Y2H3O in No. 115 was studied in r2SCAN, where its maximum on-site magnetic moment equals 0.03 μB, its saturation magnetization equals 0.05 T and its unsigned degree of spin polarisation at EF equals 6 %.

NbTe in Fm-3m was studied in PBEsol (remark: the magnetic order is undecided), where its maximum on-site magnetic moment equals 0.62 μB, its saturation magnetization equals 0.00 T, its unsigned degree of spin polarisation at EF equals 0.0 % and its ferromagnetic stabilization energy relative to the lowest competing magnetic order equals -4 meV per magnetic atom.

NiTe2 in Pa-3 was studied in r2SCAN, where its maximum on-site magnetic moment equals 0.84 μB, its saturation magnetization equals 0.00 T, its unsigned degree of spin polarisation at EF equals 0.0 % and its ferromagnetic stabilization energy relative to the lowest competing magnetic order equals -31 meV per magnetic atom.

Within r2SCAN, the Hf-Ti-V-Ga compound HfTiV2Ga2 in No. 38 is found to have a maximum on-site magnetic moment of 0.28 μB, a saturation magnetization of 0.02 T, an unsigned degree of spin polarisation at EF of 5 % and a ferromagnetic stabilization energy relative to the lowest competing magnetic order of 1 meV per magnetic atom.

the Ti-Re-Zn compound Ti5Re2Zn in No. 123 was studied in r2SCAN, where its maximum on-site magnetic moment equals 0.98 μB, its saturation magnetization equals 0.00 T, its unsigned degree of spin polarisation at EF equals 0.0 % and its ferromagnetic stabilization energy relative to the lowest competing magnetic order equals -22 meV per magnetic atom.

Within r2SCAN+U, the actinium cobalt rhodium oxide Ac2CoRhO6 in No. 148 (remark: the magnetic order is undecided) is found to have a maximum on-site magnetic moment of 2.61 μB, a saturation magnetization of 0.36 T, an unsigned degree of spin polarisation at EF of 100 % and a ferromagnetic stabilization energy relative to the lowest competing magnetic order of 4 meV per magnetic atom.

the sodium titanium nitride Na5TiN3 in No. 189 was studied in r2SCAN, where its maximum on-site magnetic moment equals 0.06 μB, its saturation magnetization equals 0.00 T, its unsigned degree of spin polarisation at EF equals 78 % and its ferromagnetic stabilization energy relative to the lowest competing magnetic order equals 6 meV per magnetic atom.

Within PBEsol, the barium holmium iron oxide BaHoFe2O5 in No. 123 (remark: 4f moments left out) is found to have a maximum on-site magnetic moment of 3.04 μB, a saturation magnetization of 0.00 T, an unsigned degree of spin polarisation at EF of 0.0 % and a ferromagnetic stabilization energy relative to the lowest competing magnetic order of -31 meV per magnetic atom.